Within PBEsol on HSE06 geometries, a vacant zinc site neighboring fluorine on the oxygen site in wurtzite zinc monoxide (charge state +1, S = 1, approximately Cs symmetry) is found to have a net spin on all the F atoms of 0.00 electrons, a net spin on all the O atoms of 1.72 electrons and a net spin on all the Zn atoms of 0.28 electrons.

N on O's site next to interstitial F in α-quartz SiO2 (P3221) (charge -1, spin 1/2, about C1 symmetry) was studied in HSE06, where its net spin on all the F atoms equals 0.08 electrons, its net spin on all the N atoms equals 0.85 electrons, its net spin on all the O atoms equals 0.06 electrons and its net spin on all the Si atoms equals 0.02 electrons.

Interstitial fluorine neighboring silicon on the gallium site in monoclinic indium gallium zinc oxide (P2/m, #10) (Ga and Zn arranged in rows, defect charge +1, total spin 1/2, approximate point group C1) was studied in HSE06 (remark: a lower, rearranged state exists), where its net spin on all the F atoms equals 0.03 electrons, its net spin on all the Ga atoms equals -0.01 electrons, its net spin on all the In atoms equals 0.00 electrons, its net spin on all the O atoms equals 0.97 electrons, its net spin on all the Si atoms equals 0.00 electrons and its net spin on all the Zn atoms equals 0.01 electrons.

Within PBEsol on HSE06 geometries, F on O's site in HfSiO4 (I41/amd) (charge 0, spin 1/2, about Cs symmetry) (remark: this charge is never the stable one) is found to have a net spin on all the F atoms of 0.00 electrons, a net spin on all the Hf atoms of 0.06 electrons, a net spin on all the O atoms of 0.43 electrons and a net spin on all the Si atoms of 0.51 electrons.

Within r2SCAN on HSE06 geometries, interstitial hydrogen neighboring fluorine on the oxygen site in monoclinic ordered Hf₀.₅Zr₀.₅O₂ (Pc, #7) (ferroelectric orthorhombic phase with alternating (001) planes of Hf and Zr, q = -1, S = 1/2, at the O site neighboring 1 Hf and 2 Zr at 2.11 Å on average, near-C1 symmetry) (remark: this charge is never the stable one) is found to have a net spin on all the F atoms of 0.04 electrons, a net spin on all the H atoms of 0.07 electrons, a net spin on all the Hf atoms of 0.04 electrons, a net spin on all the O atoms of 0.22 electrons and a net spin on all the Zr atoms of 0.63 electrons.